{"compound": "amorphous InGaZnO_x (In/Ga/Zn molar ratio 3/1/2)", "system": "Zn atom (neighbours O at 1.92, 1.95, 1.96 and 2.00 Å; nearest metal Zn at 2.80 Å), quenched, defect-free, sample ID 4", "method": "LAK ΔSCF on r2SCAN geometries", "remark": "not checked against measurements; a learned potential made the glass", "Zn 2p core-level shift (CLS) from the mean Zn binding energy in the pristine film [eV]": -0.13}
{"compound": "reduced-density amorphous InGaZnO4 (ρ = 5.24 g cm⁻³)", "system": "Zn atom (neighbours O at 1.91, 1.96, 1.97 and 2.17 Å; nearest metal Zn at 3.02 Å; 2.62 Å from the defect) at interstitial H (charge +1; as a hydroxyl; nearest metals Zn at 2.4 Å, In at 2.6 Å, Zn at 2.6 Å, Zn at 2.8 Å and In at 2.9 Å)", "method": "HSE06 ΔSCF on r2SCAN geometries", "remark": "not checked against measurements; a learned potential made the glass; without the cell's charged background, about 0.2 eV higher per unit of positive charge", "Zn 2p core-level shift (CLS) from the mean Zn binding energy in the pristine film [eV]": 0.42}
{"compound": "amorphous Ga-Zn oxide (Ga:Zn = 2:1)", "system": "Zn atom (neighbours O at 1.93, 1.93, 1.95 and 2.15 Å; nearest metal Zn at 3.02 Å), defect-free, quenched sample 2", "method": "r2SCAN ΔSCF", "remark": "not checked against measurements; a learned potential made the glass", "Zn 2p core-level shift (CLS) from the mean Zn binding energy in the pristine film [eV]": -0.14}
{"compound": "wurtzite ZnO", "space_group": "P63mc", "system": "Cu on Zn's site next to Si on Zn's site, charge +1, atom: Zn with 4 O at 1.98 to 2.00 Å and 1 Cu at 2.70 Å, 2.7 Å from the defect", "method": "HSE06 ΔSCF on r2SCAN geometries", "remark": "such values missed their lab check, which had only other elements", "change in zinc 2p binding energy from its perfect-crystal value [eV]": 0.18}
{"compound": "amorphous gallium zinc oxide with an atomic Ga:Zn ratio of 1:2", "system": "Zn atom (with a share of the trapped electrons; neighbours O at 1.94, 1.98 and 2.00 Å; nearest metal Zn at 2.50 Å; 1.76 Å from the defect) at an O vacancy holding one H (charge -1; as H on metal; the missing O was bonded to 4 Zn; nearest metals Zn at 1.6 Å, Zn at 1.8 Å, Zn at 1.9 Å, Zn at 2.1 Å and Zn at 2.9 Å)", "method": "LAK ΔSCF on r2SCAN geometries", "remark": "not checked against measurements; a learned potential made the glass; it may ionize in a larger cell; metals trap two of the electrons, and in HSE06 such forms are almost never as stable as charge +1; without the cell's charged background, about 0.2 eV higher per unit of positive charge", "Zn 2p core-level shift (CLS) from the mean Zn binding energy in the pristine film [eV]": -0.69}
{"compound": "amorphous InGaZnO_x (In/Ga/Zn molar ratio 3/1/1)", "system": "Zn atom (neighbours O at 1.88, 1.93 and 2.00 Å; nearest metal In at 3.00 Å; 2.36 Å from the defect) at an O vacancy (charge +2; the missing O was bonded to 2 In and 2 Zn; nearest metals In at 2.2 Å, In at 2.3 Å, Zn at 2.4 Å, Zn at 2.8 Å and Zn at 3.0 Å)", "method": "r2SCAN ΔSCF", "remark": "not checked against measurements; a learned potential made the glass; without the cell's charged background, about 0.2 eV higher per unit of positive charge", "Zn 2p core-level shift (CLS) from the mean Zn binding energy in the pristine film [eV]": 0.54}
{"compound": "amorphous In-Ga-Zn oxide (In:Ga:Zn = 4:2:3)", "system": "Zn atom (neighbours O at 1.96, 1.96 and 1.98 Å; H at 1.65 Å; nearest metal Ga at 3.03 Å; 1.65 Å from the defect) at an O vacancy holding one H (charge -1; as H on metal; the missing O was bonded to 1 In, 1 Ga and 1 Zn; nearest metals Ga at 1.4 Å, In at 1.8 Å, Zn at 2.2 Å, In at 3.2 Å and Zn at 3.3 Å)", "method": "HSE06 ΔSCF on r2SCAN geometries", "remark": "not checked against measurements; a learned potential made the glass; it may ionize in a larger cell; metals trap two of the electrons, and in HSE06 such forms are almost never as stable as charge +1; without the cell's charged background, about 0.2 eV higher per unit of positive charge", "Zn 2p core-level shift (CLS) from the mean Zn binding energy in the pristine film [eV]": -0.23}
{"compound": "amorphous InGaZnO_x (In/Ga/Zn molar ratio 2/1/1)", "system": "Zn atom (neighbours O at 1.89, 1.94, 1.97 and 2.32 Å; nearest metal Zn at 3.21 Å; 1.89 Å from the defect) at an O vacancy (charge +2; the missing O was bonded to 1 In, 1 Ga and 2 Zn; nearest metals Zn at 1.9 Å, In at 2.4 Å, Zn at 2.8 Å, Ga at 2.8 Å and Ga at 3.6 Å)", "method": "HSE06 ΔSCF on r2SCAN geometries", "remark": "not checked against measurements; a learned potential made the glass; includes a lasting rearrangement of the glass; without the cell's charged background, about 0.2 eV higher per unit of positive charge", "Zn 2p core-level shift (CLS) from the mean Zn binding energy in the pristine film [eV]": 0.39}
{"compound": "amorphous In-Ga-Zn oxide (In:Ga:Zn = 1:1:4)", "system": "Zn atom (with a share of the trapped electrons; neighbours O at 1.91, 2.01 and 2.04 Å; nearest metal Ga at 2.50 Å; 3.28 Å from the defect) at interstitial H (charge -1; as a hydroxyl; nearest metals Zn at 2.5 Å, Zn at 2.5 Å, Zn at 2.5 Å, Zn at 2.6 Å and Zn at 3.1 Å)", "method": "LAK ΔSCF on r2SCAN geometries", "remark": "not checked against measurements; a learned potential made the glass; metals trap two of the electrons, and in HSE06 such forms are almost never as stable as charge +1; without the cell's charged background, about 0.2 eV higher per unit of positive charge", "Zn 2p core-level shift (CLS) from the mean Zn binding energy in the pristine film [eV]": -0.13}
{"compound": "amorphous InGaZnO_x (In/Ga/Zn molar ratio 1/3/2)", "system": "Zn atom (neighbours O at 1.96, 2.00 and 2.03 Å; H at 1.66 Å; nearest metal Zn at 3.04 Å; 1.66 Å from the defect) at interstitial H (charge -1; as H on metal; nearest metals Zn at 1.7 Å, Zn at 1.7 Å, Ga at 2.8 Å, Ga at 3.0 Å and Ga at 3.4 Å)", "method": "HSE06 ΔSCF on r2SCAN geometries", "remark": "not checked against measurements; a learned potential made the glass; usually not the lowest form at this charge; without the cell's charged background, about 0.2 eV higher per unit of positive charge", "Zn 2p core-level shift (CLS) from the mean Zn binding energy in the pristine film [eV]": 0.29}
{"compound": "amorphous indium zinc oxide with an atomic In:Zn ratio of 1:2", "system": "Zn atom (with a share of the trapped electrons; neighbours O at 1.96, 2.06 and 2.07 Å; nearest metal In at 2.62 Å; 2.63 Å from the defect) at interstitial H (charge -1; as a hydroxyl; nearest metals Zn at 2.3 Å, Zn at 2.6 Å, Zn at 2.6 Å, Zn at 2.6 Å and Zn at 2.7 Å)", "method": "HSE06 ΔSCF on r2SCAN geometries", "remark": "not checked against measurements; a learned potential made the glass; it may ionize in a larger cell; metals trap two of the electrons, and in HSE06 such forms are almost never as stable as charge +1; without the cell's charged background, about 0.2 eV higher per unit of positive charge", "Zn 2p core-level shift (CLS) from the mean Zn binding energy in the pristine film [eV]": -0.13}
{"compound": "amorphous In-Ga-Zn oxide (In:Ga:Zn = 1:3:6)", "system": "Zn atom (neighbours O at 1.82, 1.91 and 1.94 Å; nearest metal Zn at 2.87 Å; 2.49 Å from the defect) at interstitial H (charge +1; as a hydroxyl; nearest metals Zn at 2.4 Å, Zn at 2.5 Å, Zn at 2.5 Å, Zn at 2.6 Å and Ga at 2.8 Å)", "method": "HSE06 ΔSCF on r2SCAN geometries", "remark": "not checked against measurements; a learned potential made the glass; without the cell's charged background, about 0.2 eV higher per unit of positive charge", "Zn 2p core-level shift (CLS) from the mean Zn binding energy in the pristine film [eV]": 1.22}
{"compound": "amorphous HfO2 on amorphous In3GaZn2O8", "system": "Zn atom (bonded to 3 O at 1.90 to 1.98 Å and 1 F at 1.99 Å; bonded to the added F; 1.4 Å into the amorphous In3GaZn2O8 from the interface) at an O vacancy with added F (charge +1; 0.6 Å into the amorphous In3GaZn2O8 from the interface) in a stack", "method": "r2SCAN ΔSCF on HSE06 geometries", "remark": "atoms' shifts narrowly missed their lab check; one small model of the interface; includes a wider rearrangement of the stack", "Zn 2p binding energy shift with respect to the same atom without the defect [eV]": 0.70}
{"compound": "amorphous InGaZnO_x (In/Ga/Zn molar ratio 4/1/1)", "system": "Zn atom (neighbours O at 1.87, 1.95, 1.96 and 2.09 Å; nearest metal In at 2.94 Å), quenched, defect-free, sample ID 4", "method": "r2SCAN ΔSCF", "remark": "not checked against measurements; a learned potential made the glass", "Zn 2p core-level shift (CLS) from the mean Zn binding energy in the pristine film [eV]": 0.29}
{"compound": "amorphous In-Zn oxide (In:Zn = 1:3)", "system": "Zn atom (neighbours O at 1.92, 1.94 and 2.09 Å; H at 1.76 Å; nearest metal Zn at 2.95 Å; 1.76 Å from the defect) at an O vacancy holding two H (charge +2; as one H on metal and a hydroxyl; the missing O was bonded to 3 In and 1 Zn; nearest metals Zn at 2.1 Å, In at 2.1 Å, In at 2.2 Å, In at 2.7 Å and Zn at 2.8 Å)", "method": "r2SCAN ΔSCF", "remark": "not checked against measurements; a learned potential made the glass; without the cell's charged background, about 0.2 eV higher per unit of positive charge", "Zn 2p core-level shift (CLS) from the mean Zn binding energy in the pristine film [eV]": 0.25}
{"compound": "amorphous InGaZnO_x (In/Ga/Zn molar ratio 1/2/1)", "system": "metal with a share of the trapped electrons at interstitial H (charge -1; with two electrons trapped on metals)", "method": "HSE06 ΔSCF on r2SCAN geometries", "remark": "not checked against measurements; a learned potential made the glass; without the cell's charged background, about 0.2 eV higher per unit of positive charge; some sites may ionize in a larger cell; some sites include a lasting rearrangement of the glass; most sites are probably less stable than at charge +1", "average Zn 2p binding energy shift for 4 sites occupied by Zn, with respect to the Zn average in the defect-free film [eV]": -0.35, "ΔEB(Zn 2p) relative to the Zn average in the defect-free film (minimum of 4 Zn sites) [eV]": -0.72, "highest Zn 2p core-level shift among 4 Zn sites, relative to the mean Zn 2p binding energy of the defect-free film [eV]": 0.11}